Calculated properties

We ran GGA-PBEsol on ordered Sn0.125Ge0.875 (No. 121) and found that its heat of formation is 0.0 eV atom⁻¹.
When Cd2SnSSe2 (No. 156) is calculated with r²SCAN, the density is 4.887 g/cm^3, the ⟨dNN⟩ is 2.650 Å, the a-axis length is 4.246 Å, the c-axis length is 11.61 Å and the mean bond length between the Sn site and its 4 nearest neighbours is 2.908 Å.
We ran HSE on RaPdBr6 (No. 166) and found that its calculated band gap Eg is 1.2 eV.
When RhAsSe (No. 198) (10 GPa) is calculated with GGA-PBEsol, the lowest Γ-point phonon frequency excluding acoustic modes (imaginary reported as negative) is 127.5 cm^-1, the mean high-frequency relative permittivity is 19.79, the directionally averaged long-wavelength refractive index is 4.449 and the extraordinary minus ordinary refractive index is 0.000.
We ran HSE on HfZrSiGeO8 (No. 119) and found that its calculated band gap Eg is 6.6 eV.
We ran GGA-PBEsol on BaRh2Cd (No. 166) (remark: doubtful: it relaxed to a cell whose proportions differ from the given one's by over 8%) and found that its near-Fermi-level density of states (DOS, window half-width ≈ 0.4 eV) is 0.788 states/eV per atom and its ω_max(Γ) of the simulation cell is 217.9 cm^-1.
When AgIn3Sb2Te2 (No. 115) (+2% isotropic strain within the (001) plane) is calculated with r²SCAN, the energy difference ΔE with respect to the unstrained lattice is 4.220 meV per atom and the ⟨σ∥⟩ (tension positive) is 0.919 GPa.
We ran HSE on NiRuAl2 (No. 119) (remark: doubtful: the cell is unstable against strain in DFT) and found that its C11 is 70.55 GPa, its C12 is 390.3 GPa, its C13 is 127.5 GPa, its C33 is 261.3 GPa and its C44 is 65.84 GPa.